With TASK, we obtain for As on Ga's site with added H near the interface of Al2O3 on As-terminated In0.5Ga0.5As(001) (8.3 Å deep in In0.5Ga0.5As, interface 1, top As-terminated In0.5Ga0.5As(001)/Al2O3 interface) (remark: one site in one model; a metastable level in HSE06; the passivant doesn't stay bonded at the defect; the same calculation in HSE06 missed its lab check) an E_t − E_v (+1/0), In0.5Ga0.5As of 0.72 eV.